Crystal; Symmetry; Case; Theory; Remark; Result
Al(C2H5)3 adsorbed on Al/Ir-terminated IrAl(110) precovered with 2.9 PF3 per nm²; -; 1.02 nm² cell; rev-vdW-DF2; "a bond is so stretched that an adsorbate may be little more than its pieces; an adsorbed state may be short-lived; it may split as it lands"; "shortest bond from adsorbate Al to surface Ir 2.61 Å; shortest bond from adsorbate Al to surface Al 2.84 Å; shortest bond from adsorbate C to surface Ir 2.24 Å; Al-H bond length within the adsorbate 1.99 Å; longest C-C bond length within the adsorbate 1.54 Å; longest Al-C bond length within the adsorbate 2.05 Å"
cubic diamond (C); -; Mgᵢ, charge state -2, free-carrier scattering neglected; PBEsol (partly with r2SCAN force constants) + T-matrix and Boltzmann transport; "the same calculation in r2SCAN missed its lab check on dopants that give free carriers; rough, as it's largely extrapolated to long waves; from a small supercell, whose images affect the defect strongly"; lattice thermal conductivity at 300 K (1e21 defects/cm³) 154 W/(m K)
reaction Cu(iPr-amd)* → Cu* + iPr-amd* on Al/Cu-terminated θ-CuAl2(101); -; iPr-amd: N,N'-diisopropylacetamidinate; harmonic transition-state theory on r2SCAN+rVV10//rev-vdW-DF2; "the same calculation in rev-vdW-DF2 missed its lab check on barriers; the saddle has no imaginary mode on a rigid slab"; "log10 of the forward rate constant in s⁻¹ (200 °C) 6.4; log10 of the forward rate constant in s⁻¹ (300 °C) 7.5; log10 of the forward rate constant in s⁻¹ (400 °C) 8.3; log10 of the backward rate constant in s⁻¹ (300 °C, per site at unit coverages) 7.1; log10 of the reaction probability per collision from the gas (300 °C) 0.0"
AlGa₇As₈; F4̄3m; Y(Al), alloy with an ordered atomic arrangement; DD-RSH-CAM; -; "distance from the Y atom to its nearest neighbour, As (charge 0) 2.70 Å; displacement of the Y atom from the lattice site (charge 0) 0.15 Å"
the reaction SiBrI* → SiI* + Br* on Si-terminated HfSi(210) (axes b < c < a); -; -; rev-vdW-DF2; not checked against measurements; reaction energy (each species adsorbed separately) -0.18 eV
TiC; Fm-3m; Hf migration by the vacancy mechanism, on Ti's site, paired with a vacancy of Ti; r2SCAN; -; "Bader charge of Hf (in the lowest state) 2.02 e; magnetic moment of Hf (in the lowest state) 0 μB; relaxation volume (in the lowest state) 3.8 Å³; shortest Hf-C distance (in the lowest state) 2.21 Å"
NiSi₂; Fm3̄m; vacancy-assisted Pd migration, on the Si sublattice, in a pair with one Si vacancy; RPBE on r2SCAN geometries; "not checked against measurements; a lower, disordered structure isn't counted; may not be converged with the cell's size"; solute-vacancy binding energy (positive if they attract) -0.29 eV
hydroxylated α-Al₂O₃(0001) slab carrying 15.3 bridging OH groups per square nanometre; -; reaction O-H* + In(acac)3 → O-In(acac)2* + Hacac (first ligand exchange), 1.37 nm² supercell; rev-vdW-DF2//r2SCAN+rVV10; "r2SCAN+rVV10 missed its lab check on barriers; a higher saddle may lie on the way; crowded by its periodic images"; "activation barrier (from the adsorbed state) 1.27 eV; transition-state energy (relative to the separated reactants) -0.45 eV; reverse barrier (from the adsorbed products) 0.31 eV"
Si-Si bond-breaking attack of HF₂⁻(aq) on the Si(SiH₃)F₂-SiH₃ cluster model of silicon; -; 1 explicit waters beyond the reactants, c(etchant) = 1 mol/L, associative; DLPNO-CCSD(T)/CBS//B3LYP-D4 plus ωB97M-V/SMD solvation; "this method missed its lab check; the change with temperature is unreliable; with so few waters the barrier may be far off"; log10 of the Eyring rate per bond in s⁻¹ (80 °C, 1 mol/L of etchant) 2.8
B1 MgO; -; B(Mg), net spin moment: 1 μB for charge 0, 0 μB for charge -1; DD-r2SCAN; "a lower electronic state was found; such values missed their lab check"; "relaxation energy (charge 0, from the geometry of charge -1) 3.09 eV; relaxation energy (charge -1, from the geometry of charge 0) 2.07 eV"
reaction Hf(MeCp)2(NH)* → Hf(MeCp)(NH)* + (MeCp)* on Hf/N-terminated HfN(100); -; -; harmonic transition-state theory on r2SCAN+rVV10//rev-vdW-DF2; "the same calculation in rev-vdW-DF2 missed its lab check on barriers; an adsorbate's ring lies on the surface, and has nearly left its metal"; "log10 of the forward rate constant in s⁻¹ (200 °C) 10.0; log10 of the forward rate constant in s⁻¹ (300 °C) 10.6; log10 of the forward rate constant in s⁻¹ (400 °C) 11.0"
SiH3 adsorbed on Co/Si-terminated CoSi(100) precovered with 3.4 CO per nm²; -; 1.17 nm² cell; rev-vdW-DF2; -; "shortest bond from adsorbate Si to surface Co 2.29 Å; shortest bond from adsorbate Si to surface Si 2.69 Å; shortest bond from adsorbate H to surface Co 1.58 Å; longest Si-H bond length within the adsorbate 1.73 Å"
hydroxylated monoclinic HfO₂(001) surface (7.6 bridging OH/nm²); -; "surface O atom (bonded to 2 Hf, and to Hf of the adsorbate; 0.2 Å below the adsorbate-free surface's top heavy atom) beside the adsorbed product of the step O-H* + O-Hf(C5H5)(NMe2)2* → (O)2Hf(C5H5)(NMe2)* + HNMe2 (earlier: HfCp(NMe2)3 binds at O-H and loses NMe2 as HNMe2), areal coverage of 0.95 per square nanometer"; r2SCAN on r2SCAN+rVV10 geometries; the product may have lower forms; "Bader charge of O (ground state) -1.30 e; Bader charge of O (with the core hole, counting its charge) -0.79 e"
reaction HCl + Zr(OH)(OSiH₃)₃ → SiH₃(OH) + ZrCl(OH)(OSiH₃)₂ in aqueous solution; -; 1 M undissociated species in pure water, implicit solvent only; LC-ωPBE-D3(BJ)/SMD//B3LYP-D4; checked against only a few measurements; Gibbs energy of reaction at 25 °C -16.1 kJ/mol
hydroxylated monoclinic ZrO₂(1̄11) surface (4.5 bridging OH/nm²); -; O atom (bonded to C, and to Zr of the surface) of intact adsorbed butanal, areal coverage of 0.75 per square nanometer; HSE06 ΔSCF on r2SCAN+rVV10 geometries; "not checked against measurements; a bond of the surface opens"; core-level O 1s binding-energy shift (relative to O bonded to C in gaseous butanal) -2.85 eV
Co; P6₃/mmc; substrate-free layer, 0.79 nm thick, parallel to the (0001) plane, 4-atomic-layer slab, ordered N adsorption on the top side at a coverage of 9.6 × 10¹⁴ atoms/cm²; r2SCAN on rescaled PBEsol geometries; not checked against measurements; adsorption energy per N atom (against ½ N2, negative if bound, without zero-point energy) 0.32 eV
rutile TiO₂; P4₂/mnm; Pt(Ti), charge +2, spin 1, about C1 symmetry, nucleus: O with 1 Pt at 1.96 Å and 2 Ti at 1.97 to 1.99 Å, 2.52 Å from the atom with the most spin, mean of 2 alike; r2SCAN on HSE06 geometries; in a test radical the isotropic part was over 25% off the all-electron value; "isotropic ¹⁷O hyperfine coupling a -5.39 MHz; axial ¹⁷O hyperfine coupling b (A∥ = a + 2b) -8.80 MHz"
amorphous Ga-Zn oxide (Ga:Zn = 2:1); -; "Ga atom (with a share of the trapped electrons; neighbours O at 1.85, 1.90 and 1.93 Å; nearest metal Ga at 2.53 Å; 3.07 Å from the defect) at an O vacancy holding one H (charge -1; as H on metal; the missing O was bonded to 2 Ga and 1 Zn; nearest metals Ga at 1.8 Å, Ga at 1.9 Å, Ga at 3.1 Å, Ga at 3.1 Å and Zn at 3.3 Å)"; r2SCAN; "a learned potential made the glass; metals trap two of the electrons"; gain of s electrons in the atom's sphere (relative to the same atom without the defect) 0.08
palladium in place of an titanium atom in amorphous TiSi; -; site-averaged; r2SCAN; a learned potential made the glass; "Bader charge of Pd -0.82 e; Bader volume of Pd 18.8 Å³; magnetic moment of Pd 0 μB; distance from Pd to its nearest atom 2.44 Å"
slab model of the monoclinic Hf₀.₅Zr₀.₅O₂ (001) surface (P21/c, free-standing, 6 cation layers); -; alternating Hf and Zr planes, 4 H₂O adsorbed per 27 Å² cell on each surface; HSE06 on r2SCAN+rVV10 geometries; not checked against measurements; energy relative to the bulk monoclinic (P21/c) phase and free H2O at 0 K -188.3 meV per cation
amorphous 5:1:6 indium-gallium-zinc oxide; -; "In atom (bonded to 6 O; to 5 O without the defect; 2.97 Å from the defect) at an O vacancy (charge +2; the missing O was bonded to 3 In; nearest metals In at 2.1 Å, In at 2.3 Å, In at 2.4 Å, In at 3.0 Å and In at 3.2 Å)"; HSE06 on r2SCAN geometries; "such values missed their lab check, which had only other elements; a learned potential made the glass"; quadrupole coupling C_Q of ¹¹⁵In -344 MHz
SiC; F-43m; in shear on (001) along [100], other stresses relaxed; RPBE; -; "true shear stress (at 1.4% shear strain) 3.30 GPa; true shear stress (at 3.5% shear strain) 8.22 GPa; true shear stress (at 7% shear strain) 16.3 GPa; true shear stress (at 10.5% shear strain) 24.1 GPa; true shear stress (at 14% shear strain) 31.5 GPa; true shear stress (at 17.5% shear strain) 38.0 GPa"
amorphous gallium-zinc oxide (5:1 Ga:Zn); -; Ga atom (bonded to 5 O at 1.90 to 2.01 Å), defect-free quenched configuration #8; LAK on r2SCAN geometries; "such values missed their lab check; a learned potential made the glass"; quadrupole coupling C_Q of ⁷¹Ga 6.6 MHz
ScAl₃; Pm3̄m; randomly distributed Si_Al substitutional defects, 2.9 defects per 100 lattice sites, i.e. 4% of the Al sublattice; PBEsol; -; "typical distance from Si to the nearest Si 5.17 Å; typical distance from Si to the nearest Sc 2.80 Å; typical distance from Si to the nearest Al 2.87 Å; typical distance from Sc to the nearest Sc 4.06 Å; typical distance from Sc to the nearest Al 2.86 Å; typical distance from Al to the nearest Al 2.86 Å"
Sb in place of one Si atom 2.8 Å below the Si/Ti-terminated C54-TiSi2(131) surface; -; axes a < b < c; RPBE on rescaled rev-vdW-DF2 geometries; the same calculation in rev-vdW-DF2 missed its lab check on pure metals; "substitution energy (Sb taken from gaseous SbH3 minus 3/2 H2, Si returned to solid Si) 0.20 eV; segregation energy (from the like site 4.6 Å deep, negative if this site is favored) 0.07 eV"
cubic BAs; -; (Hᵢ–Si(B)) defect complex, 0 charge state, C_3v configuration; RPBE at r2SCAN's lattice; -; bond length H-Si (at the defect, 64-site cell, one k-point) 1.544 Å
Pt on Ru's site in amorphous Ru70Ta30; -; mean over sites; PBEsol on r2SCAN geometries; "not checked against measurements; a learned potential made the glass"; substitution energy (against bulk Pt and bulk Ru) -0.45 eV
amorphous In-Ga-Zn oxide (In:Ga:Zn = 2:1:2); -; "Zn atom (bonded to 4 O; to 5 O without the defect; 3.47 Å from the defect) at interstitial H (charge -1; as H on metal; nearest metals Ga at 1.6 Å, Ga at 1.9 Å, Zn at 3.1 Å, In at 3.1 Å and Ga at 3.4 Å)"; r2SCAN; "such values missed their lab check; a learned potential made the glass; usually not the lowest form at this charge; includes a lasting rearrangement of the glass"; "quadrupole coupling C_Q of ⁶⁷Zn 23.6 MHz; field-gradient asymmetry η 0.67"
reaction WOCl4(g) + 2/3 CH3CH2OH(g) → W(s) + 1/3 CO2(g) + CO(g) + 4 HCl(g); -; -; CCSD(T) with measured sublimation enthalpies; -; reaction enthalpy at 298 K 2.23 eV
bare NiAl(110); -; ordered monolayer of the thiol C11H25NS (R-SH → RS* + ½ H2, R = 11-aminoundecyl), 3.46 molecules per nm², 2 per cell; BEEF-vdW on rev-vdW-DF2 geometries; "this kind of calculation missed its lab check; such changes were mostly too negative"; change in work function on coating -1.71 eV
hexafluoroacetylacetone (enol) adsorbed on bare β-Si3N4(0001); -; coverage 0.67 per nm², reacted: split into C5HO2F6 (on N and Si) and H (on N), 1 O-H bond opened; RPBE-D3//r2SCAN+rVV10; "not checked against measurements; the surface is metastable, as it has a lower form; other products may be lower"; reactive adsorption energy from the gas (negative if exothermic) -6.56 eV
reaction Ti(CH3)2Cp2* → Ti(CH3)Cp2* + CH3* on Si/Ti-terminated Ti5Si3(0001); -; -; optB88-vdW//rev-vdW-DF2; "the same calculation in rev-vdW-DF2 missed its lab check; the program warned about an electronic state"; "activation barrier from the adsorbed reactant 0.89 eV; energy of the transition state relative to the gas-phase reactant -0.93 eV"